4H-SiC, O_i-P_Si associate, 4H polytype, charge 0, spin 1/2, on the hexagonal site of Si, about Cs symmetry, nucleus: Si with 4 C at 1.84 to 1.88 Å, 2.75 Å from the atom with the most spin by DD-PBE0 on HSE06 geometries (remark: this charge is never the stable one) → spin density integrated over the atom's Voronoi cell 0.026 electrons
additional Al atom in phosphosilicate glass (PSG) containing one P atom for every eight Si atoms, charge state +1, EF at midgap, averaged over the lowest-energy site of each cell by PBEsol on r2SCAN geometries (remark: not checked against measurements; the glass is a bond-switching model) → solution energy relative to bulk Al -1.43 eV, dissolution energy with respect to a free Al atom -5.23 eV
unsupported (111) nanosheet comprising 5 cationic layers of orthorhombic Pca21-ZrO2, polar axis along c, 1 O per surface replaced by 2 Cl each, per 46 Å² cell by r2SCAN+rVV10 (remark: not checked against measurements) → polymorph energy of the bulk from which the slab was cut, measured from the monoclinic (P21/c) bulk 34.8 meV per cation
perovskite BaTiO3, (001) film clamped to the lattice of SrRuO3, space group P4mm by DFT (PBEsol) (remark: not checked against measurements) → ω_min of the optical phonons at Γ (20-atom cell, nonanalytic term excluded) 97 1/cm, highest Γ-point optical phonon frequency (20-atom cell, without LO-TO splitting) 787 1/cm
C dangling bond (backed by three Si, a C adatom over a second-layer C) near the interface of nitrided SiO2 on the polar faces of 4H-SiC, 0.4 Å into the amorphous SiO2 from interface 1, the Si face, (0001), of 4H-SiC against nitrided SiO2 by HSE06 hybrid DFT (remark: one site in one model; one charge is only metastable; this method missed its lab check) → 0/-1 CTL referenced to the 4H-SiC VBM 3.19 eV, EC − ε(0/-1) of 4H-SiC -0.06 eV, ε(0/-1) − E_VBM, a-SiO2 5.75 eV, depth of the (0/-1) defect level below the conduction band edge of amorphous SiO2 1.72 eV
strontium aluminum silicide Sr3Al2Si2 (Immm), structure optimized with r2SCAN, axes chosen so that c > b > a by r2SCAN+SOC + Boltzmann transport with a constant relaxation time (remark: the same calculation in r2SCAN missed its lab check on Hall coefficients for a constant mean free path; a component's sign depends on the scattering that is assumed; so anisotropic that a polycrystal's value can lie far from the mean) → ordinary Hall effect (OHE) coefficient in a weak a-axis magnetic field at 295 K (negative for electrons) 8.91 ×10⁻¹⁰ m³/C, low-field Hall coefficient R0 for H ∥ b at T = 295 K 0.221 ×10⁻¹⁰ m³/C, ordinary Hall resistivity per unit field ρH/B at 295 K for weak B along c (negative for electron-like conduction) 5.49 ×10⁻¹⁰ m³/C, ordinary Hall effect (OHE) coefficient averaged over orientations at 295 K (weak field, negative for electrons) 4.88 ×10⁻¹⁰ m³/C
low-density amorphous structure of InGaZnO4 at 5.24 grams per cubic centimetre, O atom (neighbours Zn at 1.93 Å (which has 4 O), In at 2.01 Å (3 O), In at 2.12 Å (5 O); 2.68 Å from the defect) at an O vacancy (charge +1; the missing O was bonded to 3 In and 1 Zn; nearest metals In at 1.6 Å, In at 2.0 Å, In at 2.8 Å, Zn at 2.8 Å and Zn at 3.3 Å) by r2SCAN meta-GGA (remark: not checked against measurements; a learned potential made the glass; this form is never the stable one in HSE06) → Fermi contact coupling A_iso of ¹⁷O -41.3 MHz, smallest-magnitude principal component of the oxygen-17 hyperfine interaction -23.5 MHz, intermediate-magnitude principal value of the ¹⁷O hyperfine tensor -24.1 MHz, oxygen-17 principal hyperfine parameter A of largest magnitude -76.5 MHz
aqueous half-reaction [MoOF2(OH)(H2O)2] + H⁺ + e⁻ ⇌ [MoF2(OH)2(H2O)2] by LC-ωPBE-D3(BJ)/SMD//B3LYP-D4 with no outer waters (remark: the same calculation in ωB97M-V/SMD missed its lab check; the method's mean absolute error on like measurements is 0.44 V; a structure keeps a stray imaginary mode) → standard redox potential (vs. SHE) -0.07 V
a-SiO_x with x = 1.5 (simulation cell: Si44O66), reaction Si-O + H2O → Si-OH + H-O of one molecule with one Si-O bond, a single typical 1.6 Å bond between the attacked Si (bound to 4 O) and the leaving O (bound to 2 Si, bond angle 156°) by r2SCAN+rVV10 (remark: not checked against measurements; the glass is a bond-switching model) → energy of the pre-reaction complex relative to the gas-phase molecule and the bare glass -0.01 eV
α-GaN, point defect Pt_i, ground-state structure at each charge state q by DD-r2SCAN (remark: not checked against measurements) → (+/2+) thermodynamic transition level above the valence band edge 0.88 eV, pressure dependence of the (+2/+1) level above EV, d(ET − EV)/dP -3 meV/GPa, pressure dependence of the (+2/+1) level depth below EC, d(EC − ET)/dP 41 meV/GPa
TiN(100) (clean surface), RuO4 adsorbed on a full inhibitor layer of acetylacetone (enol) (bound by Hacac → C5H7O2* + ½ H2; 3.4 per nm²), in-plane cell area 1.78 nm² by optB88-vdW//r2SCAN+rVV10 (remark: not checked against measurements; it binds more strongly between the inhibitors; its electronic state is in doubt; the adsorbed precursor is ionized, so this holds only at about one per cell) → adsorption energy for molecular (undissociated) adsorption, negative if favorable -1.54 eV
RuO(chd) adsorbed on Ru(10-15), chd: 1,3-cyclohexadiene by rev-vdW-DF2 → shortest adsorbate-surface Ru-Ru bond length 2.48 Å, minimum adsorbate–surface C–Ru distance 2.12 Å, minimum adsorbate–surface H–Ru distance 1.95 Å, minimum adsorbate–surface O–Ru distance 2.05 Å, largest Ru-C bond length inside the adsorbate 2.39 Å, longest carbon-carbon bond length in the adsorbate 1.53 Å
wurtzite ZnO doped with Hf (2.08% of cation sites), charge-compensated by cation vacancies (2.08% of cation sites), fully relaxed Zn46HfO48 supercell, one special quasi-random structure by DFT-LDA (remark: not checked against measurements) → piezoelectrically stiffened longitudinal sound velocity along the c axis 6.15 km/s
Ru_W in a-W36Si14N50, site average by PBEsol on r2SCAN geometries (remark: not checked against measurements; a learned potential made the glass; the glass settled further at some sites) → substitution energy with bulk Ru and bulk W as reference states 0.16 eV
I adsorbed on clean Cu(111), coverage 9.1 nm⁻², reaction 1/2 I2(g) → I(surface), 0.66 nm² slab cell by r2SCAN+rVV10 (remark: this method missed its lab check; a rebuilt layer, which a real surface needn't reach) → mean energy of reaction for building up this coverage from zero -1.34 eV, average reaction energy from 6.1 per nm² to this coverage 0.13 eV
CF2-adsorbed α-cristobalite SiO2 (101) surface, 4.9 single silanol groups/nm², molecular adsorption, coverage 0.61 nm⁻² by RPBE-D3//r2SCAN+rVV10 (remark: the same calculation in r2SCAN+rVV10 missed its lab check; at best metastable, as a reacted form is lower in r2SCAN+rVV10) → adsorption energy, negative when adsorption is favourable -0.27 eV
isolated neutral Cr–Rb diatomic system, ΔE = E_pair − ΣE_atom, lowest electronic state identified by scalar-relativistic MP2 (remark: not checked against measurements; less sure, as one determinant describes the pair poorly) → pair interaction energy at an interatomic distance of 1 Å 122.3 eV, pair interaction energy at an interatomic distance of 2.2 Å 1.522 eV, pair interaction energy at an interatomic distance of 2.4 Å 0.730 eV, pair interaction energy at an interatomic distance of 2.6 Å 0.239 eV, pair interaction energy at an interatomic distance of 2.8 Å -0.071 eV
interstitial molecular O2 in amorphous indium zinc oxide (In:Zn = 2:1), at a site beside a void where it rests at charge 0 as a triplet O2 molecule, with O bonded to Zn at 2.18 Å, In at 2.62 Å, and O bonded to In at 2.59 Å, Fermi level at the conduction band minimum, against O2 gas by r2SCAN meta-GGA (remark: a learned potential made the glass; not checked against measurements, and a related check on crystals missed; without dispersion; one site in one model; in a larger cell the conduction band may take its electrons) → ΔEf (charge -2) 1.15 eV
gaseous SiH2Cl, name: chlorosilyl radical by binary-encounter-Bethe (BEB) theory on Hartree-Fock orbitals with an ωB97M-V threshold → σ_max (total electron-impact ionization) 7.26 Å²
Pd grown pseudomorphically on Nb(110) by DFT (PBEsol) (remark: the same calculation in r2SCAN+rVV10 missed its lab check on wetting) → energy change per atom on transferring metal from its unstrained bulk to monolayer 1 (negative when it wets) -0.91 eV, film growth energy per atom for monolayer 2, referenced to the relaxed bulk metal 0.31 eV, film growth energy per atom for monolayer 3, referenced to the relaxed bulk metal 0.18 eV, change in surface energy on adding the first monolayer, relative to the bulk metal -1.92 J m⁻², mean adatom binding energy in the first ML, gas-phase atom reference (positive = bound) 5.35 eV, E_buried − E_overlayer per film atom, for the first monolayer under the top substrate layer 0.71 eV
(110) face of silicon in which every outermost atom carries one hydrogen atom, reaction BuSH → SBu* + H* (by S-H scission, opening one of the surface's Si-Si bonds; BuSH = butanethiol), at a gas pressure of 10 Pa, in a 1.25 nm² simulation cell by transition-state theory on optB88-vdW//r2SCAN+rVV10 (remark: r2SCAN+rVV10 missed its lab check on sticking probabilities) → log10 of the surface reaction rate constant relative to the adsorbed state, k in s⁻¹, T = 250 °C -3.9
electron-impact cracking of SiCl(NCO) gas to SiCl⁺ + NCO + 2e⁻ by r2SCAN-D4//ωB97X-D3(BJ) (remark: not checked against measurements) → thermochemical threshold Eth(0 K) 12.10 eV
wet-etch step in which aqueous HF2⁻ breaks the SiH-Si bond at a Si(111)-like corner of the H-capped Si10 cage, extra explicit waters: 3, etchant: 1 M, mechanism: associative by ωB97M-V/SMD//B3LYP-D4 (remark: this method missed its lab check) → electronic energy ΔE of the prereaction complex referenced to the free reactants -24.7 kJ mol⁻¹, electronic energy of the first transition structure (Si–F formation accompanied by 2 H transfers) measured from the reactants at infinite separation 14.4 kJ mol⁻¹, electronic energy ΔE of the addition intermediate referenced to the free reactants 2.8 kJ mol⁻¹, electronic energy of the second transition state relative to the separated reactants (Si-Si breaks and H transfer) 67.2 kJ/mol, ΔEel(separated reactants → product complex) -98.8 kJ mol⁻¹
Si-Si bond cleavage in Si(OH)2F-SiH3 (a cluster model of silicon) by HF2⁻ in aqueous solution, extra explicit waters: 3, etchant: 1 M, mechanism: associative by ωB97M-V/SMD//B3LYP-D4 (remark: this method missed its lab check) → Gibbs free energy of the reactant complex relative to the separated reactants at 25 °C 10.0 kJ mol⁻¹, ΔG‡(TS1) vs. separated reactants (Si–F formation, 25 °C) 22.7 kJ mol⁻¹, Gibbs energy change from the separated reactants to the first intermediate (adduct) at 25 °C 7.9 kJ mol⁻¹, free energy of the second transition state (Si–Si bond breaking) with respect to the isolated reactants at 25 °C 62.3 kJ mol⁻¹, Gibbs free energy change at 25 °C from the separated reactants to the second intermediate, with the bond broken and a new group bonded to the central atom 38.1 kJ mol⁻¹, G(product complex) − G(separated reactants) at 25 °C -129.2 kJ mol⁻¹
the aqueous conversion of [NbOF3(OH)(H2O)]⁻ (distorted octahedral, singlet) to [NbOF3(OH)]⁻ (square pyramidal, singlet), balanced by liquid water by PBE0-D3(BJ)/SMD//B3LYP-D4 with no outer waters (remark: not checked against measurements) → standard Gibbs energy change (ΔG°, 25 °C) 1.1 kJ mol⁻¹
gaseous CH3SiH2CH2SiH2NH2 by ωB97X-D3(BJ) → magnitude of the dipole moment 0.89 D
perovskite BaTiO3, (001) film at +3% biaxial strain, space group Amm2 by DFT (PBEsol) (remark: not checked against measurements) → calculated bandgap 2.41 eV
reaction Rh(acac)3* → Rh(acac)2* + acac* on Si-terminated MnP-type RhSi(011) (axes b < a < c) precovered with 2.5 N(CH3)2 per nm², 1.58 nm² cell, acac: acetylacetonate by optB88-vdW//rev-vdW-DF2 (remark: the same calculation in rev-vdW-DF2 missed its lab check on clean surfaces' barriers; a lower path may have been missed; any barrier to entering the layer is left out) → energy of the activated complex relative to the reactant in the gas phase -0.28 eV
CHNH2_ads → CNH2_ads + H_ads on silicon-terminated NbSi2(10-12) by harmonic transition-state theory on optB88-vdW//rev-vdW-DF2 (remark: the same calculation in rev-vdW-DF2 missed its lab check on barriers; the surface itself rearranges) → lg(k_fwd/s⁻¹) at 200 °C 5.3, lg(k_fwd/s⁻¹) at 300 °C 6.7, lg(k_fwd/s⁻¹) at 400 °C 7.7, log10 of the reverse rate constant in s⁻¹ at 300 °C, per site at unit coverages 5.7
amorphous Si4O5N2, one Ar atom, at one cell's bottleneck, in a ring of 6 Si, 1 N and 5 O atoms, centred 1.97 Å from the nearest atom of the undisturbed glass, closest contact Ar to O 2.54 Å by r2SCAN+rVV10 (remark: a learned potential made the glass) → diffusion jump length λ 7.7 Å, greatest start-to-end displacement of an atom of the glass matrix in the activated hop 0.2 Å, barrier height of that single hop above the higher of its two minima, at coarser numerical settings 2.03 eV, single-jump Ea from the more stable side (coarser settings) 2.42 eV
TiN(100) (bare) vs. a-Si3N4 (NH2: 4.3 nm⁻², NH: 4.3 nm⁻²), initial uptake of bis(cyclopentadienyl)ruthenium after the inhibitor acetylacetone (enol) (100 Pa; a full layer wherever it stays), p_precursor = 10 Pa by transition-state theory on rev-vdW-DF2//r2SCAN+rVV10 (no better than guessing on published processes) (remark: this method missed its lab check on sticking probabilities; first steps on ideal surfaces, not a film's selectivity; one patch of a glass that a learned potential made; the slab has a lower form; this approach missed its lab check on selectivity; uptake on TiN(100) may be too low) → decimal log of the ratio of uptake rates on TiN(100) and on Si3N4 at 150 °C -40.2, decimal log of the ratio of uptake rates on TiN(100) and on Si3N4 at 250 °C -32.3, decimal log of the ratio of uptake rates on TiN(100) and on Si3N4 at 350 °C -26.9
gas-phase reaction Al(iPr-amd)Cl2 → Al(CH3)Cl2 + CH3CH(CH3)NC(CH3)NCHCH3, iPr-amd: N,N'-diisopropylacetamidinate by transition-state theory on ωB97M-V//PBE0-D3(BJ) with Lindemann falloff (remark: this method missed its lab check on main-group rates; the saddle lies below the separated products; a bond opens before this saddle, over an unknown barrier) → upper bound on the rate constant as log10(k/s⁻¹), 300 °C, 100 Pa N2 -10.8